We ran GGA-PBEsol on C grain-boundary diffusion in fcc Rh along the Σ5 (310)[001] symmetric tilt boundary (remark: the same calculation in r2SCAN missed its lab check) and found that its E$_a$ along [001], with any defect formation energy included is 0.76 eV, its E$_a$ along [1-30], with any defect formation energy included is 0.97 eV, its change in diffusion activation energy from bulk to boundary (direction of lowest activation energy) is -1.06 eV and its activation enthalpy of s·δ·D$_{gb}$ relative to volume diffusion, lowest-energy direction is -1.88 eV. When diffusion of chlorine along the Σ5 (310)[001] symmetrical tilt grain boundary in body-centered cubic molybdenum is calculated with GGA-PBEsol (remark: the same calculation in r2SCAN missed its lab check), the E$_a$ along [001], with any defect formation energy included is 0.99 eV, the E$_a$ along [1-30], with any defect formation energy included is 0.99 eV, the change in diffusion activation energy from bulk to boundary (direction of lowest activation energy) is -2.18 eV and the activation enthalpy of s·δ·D$_{gb}$ relative to volume diffusion, lowest-energy direction is -3.73 eV. We ran r²SCAN on Cu self-diffusion along the Σ27 (115)[1-10] symmetric tilt grain boundary in fcc Cu (remark: this method missed its lab check) and found that its E$_a$ along [1-10], with any defect formation energy included is 1.22 eV and its E$_a$ along [55-2], with any defect formation energy included is 1.53 eV. We ran RPBE on Ni diffusion along the Σ9 (114)[1-10] symmetric tilt grain boundary in bcc W (remark: the same calculation in r2SCAN missed its lab check; may depend on the cell's width) and found that its E$_a$ along [22-1], with any defect formation energy included is 4.21 eV, its change in diffusion activation energy from bulk to boundary (direction of lowest activation energy) is -2.73 eV and its activation enthalpy of s·δ·D$_{gb}$ relative to volume diffusion, lowest-energy direction is -4.18 eV. We ran r²SCAN on Ag diffusion in bulk fcc Au (remark: this method missed its lab check) and found that its E$_a$ (diffusion, incl. any defect formation) is 0.98 eV. We ran GGA-PBEsol on Rh self-diffusion along the coincidence interface of Rh(111) with β-Si3N4(0001) (25:3 surface unit cells, twist angle 30°, in-plane strain in Si$_3$N$_4$ of 2% and 2%) (remark: the same calculation in r2SCAN missed its lab check; an idealized interface) and found that its E$_a$ along [-101], with any defect formation energy included is 2.08 eV, its E$_a$ along [1-21], with any defect formation energy included is 2.08 eV and its change in diffusion activation energy from bulk to boundary (direction of lowest activation energy) is -2.00 eV. We ran r²SCAN on Al self-diffusion along the Σ13 (510)[001] symmetric tilt grain boundary in fcc Al (remark: this method missed its lab check) and found that its E$_a$ along [001], with any defect formation energy included is 0.20 eV, its E$_a$ along [1-50], with any defect formation energy included is 1.15 eV and its change in diffusion activation energy from bulk to boundary (direction of lowest activation energy) is -1.32 eV. When S diffusion along the Σ5 (210)[001] symmetric tilt grain boundary in fcc Ag is calculated with r²SCAN (remark: this method missed its lab check), the E$_a$ along [1-20], with any defect formation energy included is 0.55 eV. When Ru self-diffusion along the Σ7 (0001) twist grain boundary in hcp Ru is calculated with RPBE (remark: the same calculation in r2SCAN missed its lab check), the E$_a$ along [3-1-20], with any defect formation energy included is 3.25 eV, the E$_a$ along [-15-40], with any defect formation energy included is 3.25 eV and the change in diffusion activation energy from bulk to boundary (direction of lowest activation energy) is -1.65 eV. When O diffusing along the Rh(111)/TiN(111) CSL interface (Ti termination) (16:13 surface unit cells, twist angle 13.9°, in-plane strain in TiN of -0.4% and -0.4%) is calculated with RPBE (remark: the same calculation in r2SCAN missed its lab check; an idealized interface), the E$_a$ along [-101], with any defect formation energy included is 1.20 eV, the E$_a$ along [1-21], with any defect formation energy included is 1.20 eV, the change in diffusion activation energy from bulk to boundary (direction of lowest activation energy) is -0.14 eV and the activation enthalpy of s·δ·D$_{gb}$ relative to volume diffusion, lowest-energy direction is -2.75 eV. We ran rev-vdW-DF2 on Ir lattice self-diffusion (remark: the same calculation in r2SCAN missed its lab check) and found that its E$_a$ (diffusion, incl. any defect formation) is 4.38 eV.